| Formula | Space group | Functional | Main peak position of the TDDFT energy-loss function [eV] |
|---|---|---|---|
| Mn3Fe3P4O16 | P-1, #2 | time-dependent r2SCAN | 24.4 |
| Cr4AlS8 | F-43m, #216 | time-dependent r2SCAN | 21.7 |
| Fe4MnZnO8 | F-43m, #216 | time-dependent r2SCAN | 23.6 |
| NaCl-type strontium sulfide | - | time-dependent r2SCAN | 13.2 |
| cesium hexachlororuthenate(IV) (Cs2RuCl6) | Fm-3m, #225 | time-dependent r2SCAN | 23.4 |
| AlSiP3 | Pnma, #62 | time-dependent LDA | 18.6 |
| spinel magnesium thioaluminate | - | time-dependent r2SCAN | 19.2 |
| Al4PdTi3 | P4/mmm, #123 | time-dependent r2SCAN | 17.0 |
| GaV5C2 | Immm, #71 | time-dependent LDA | 22.5 |
| Pt4Ba3As4 | Immm, #71 | time-dependent r2SCAN | 25.3 |
| MnCr2Mo3B4 | Pm, #6 | time-dependent r2SCAN | 25.7 |
| Ir6ZrU | P4/mmm, #123 | time-dependent r2SCAN | 33.5 |
| GaAlP2 | P-4m2 | time-dependent r2SCAN | 16.6 |
| MoTiC2 | R-3m, #166 | time-dependent LDA | 25.4 |
| vacancy-ordered double perovskite cesium hexachlorotungstate(IV) | Fm-3m, #225 | time-dependent LDA | 22.8 |
| TcRb2Br6 | Fm-3m, #225 | time-dependent r2SCAN | 21.9 |
| Ru2CrGe | Fm-3m | time-dependent r2SCAN | 25.8 |
| calcium iridate (CaIrO3) | Cmcm, #63 | time-dependent r2SCAN | 37.0 |
| RuMgLaBaO6 | Pc, #7 | time-dependent r2SCAN | 30.0 |
| Ir5CrMo2 | Amm2, #38 | time-dependent r2SCAN | 29.6 |
| Co9YSi2 | I41/amd, #141 | time-dependent r2SCAN | 21.6 |
| MnP-type palladium monogermanide | Pnma, #62 | time-dependent r2SCAN | 20.0 |
| FeV | Pm-3m, #221 | time-dependent r2SCAN | 23.7 |
| VSrS3 | Cmc21, #36 | time-dependent r2SCAN | 19.1 |
| Cs2Ce2Te5 | Cmce | time-dependent r2SCAN | 16.7 |
| Al6Ir5Fe | Cmmm, #65 | time-dependent r2SCAN | 24.4 |
| Pt12Th3Sm | P4/mmm, #123 | time-dependent r2SCAN | 33.0 |